DFT results

DFT (PBEsol) gives LaYAl2O6 (space group I-42m, No. 121) (uniaxial [001] strain of -0.5%) a ⟨ε⊥⟩ of 0.156 %.

DFT (PBEsol) gives InGaZnO4 (space group R3m) (-1.5% uniaxial strain along [0001]) a ⟨ε⊥⟩ of 0.505 %.

DFT (PBE) gives wurtzite copper monochloride (uniaxial [1-100] strain of +2%) a ⟨ε⊥⟩ of -0.765 %.

DFT (PBEsol) gives MgCd2Te3 (space group P3m1) (-2.4% uniaxial strain along [11-20]) a ⟨ε⊥⟩ of 0.810 %.

DFT-LDA gives BAl5N5P (space group P3m1, No. 156) (uniaxial [0001] strain of +2.4%) a ⟨ε⊥⟩ of -0.399 %.

DFT (PBE) predicts that NiAl3 (nickel trialuminide) (space group R-3m, No. 166) (uniaxial [0001] strain of +0.75%) has a ⟨ε⊥⟩ of -0.261 %.

DFT (PBE) gives orthorhombic tridymite (silicon(IV) oxide) (space group C222_1, No. 20) (uniaxial [100] strain of +1.5%) a ⟨ε⊥⟩ of 0.216 %.

DFT (PBE) gives NbMoN2 (space group P-3m1, No. 164) (uniaxial [0001] strain of +1%) a ⟨ε⊥⟩ of -0.237 %.

PBE+D3(BJ) gives NbWS2Se2 (space group P-6m2, No. 187) (uniaxial [0001] strain of -1.5%) a ⟨ε⊥⟩ of 0.085 %.

DFT (PBE) gives WVN2 (space group P6_3/mmc, No. 194) (uniaxial [11-20] strain of +3.6%) a ⟨ε⊥⟩ of -0.673 %.

DFT (PBEsol) gives Ta5MoC3N3 (space group P3m1) (-1% uniaxial strain along [11-20]) a ⟨ε⊥⟩ of 0.236 %.

DFT (r2SCAN) gives In2Ga2P3As (space group R3m, No. 160) (uniaxial [0001] strain of +3%) a ⟨ε⊥⟩ of -0.603 %.

PBE+D3(BJ) predicts that Mo3SnS5Se3 (space group P3m1) (-3% uniaxial strain along [11-20]) has a ⟨ε⊥⟩ of 0.578 %.

PBE+D3(BJ) predicts that Ga4TeSeS2 (space group P3m1, No. 156) (uniaxial [1-100] strain of +1%) has a ⟨ε⊥⟩ of -0.244 %.

DFT (PBEsol) predicts that CdZnSn2O6 (space group R3) (+1.5% uniaxial strain along [0001]) has a ⟨ε⊥⟩ of -0.324 %.

DFT (PBEsol) gives GeSiCSn (space group P3m1, No. 156) (uniaxial [0001] strain of +3.6%) a ⟨ε⊥⟩ of -0.455 %.

DFT (PBE) predicts that CdZnO2 (space group R3m) (+3% uniaxial strain along [0001]) has a ⟨ε⊥⟩ of -1.059 %.

DFT (PBE) gives Bi2RuFeO6 (space group R3, No. 146) (uniaxial [0001] strain of +3%) a ⟨ε⊥⟩ of -0.678 %.

DFT (PBE) predicts that TiMoN2 (space group P-6m2, No. 187) (uniaxial [1-100] strain of -2.4%) has a ⟨ε⊥⟩ of 0.666 %.

DFT (PBE) predicts that ScInN2 (space group P4/mmm, No. 123) (uniaxial [110] strain of +3.6%) has a ⟨ε⊥⟩ of -0.944 %.

rVV10 predicts that h-boron nitride (space group P6_3/mmc, No. 194) (uniaxial [1-100] strain of -0.8%) has a ⟨ε⊥⟩ of 0.064 %.

DFT (PBEsol) gives Ba2YTaO6 (barium yttrium tantalate) (space group P4/mmm, No. 123) (uniaxial [110] strain of +2%) a ⟨ε⊥⟩ of -0.358 %.

DFT (PBEsol) predicts that NiCu2Al (space group R-3m, No. 166) (uniaxial [0001] strain of +0.75%) has a ⟨ε⊥⟩ of -0.197 %.

DFT (PBE) predicts that HfZrSiGeO8 (space group I-4m2) (+1.5% uniaxial strain along [110]) has a ⟨ε⊥⟩ of -0.527 %.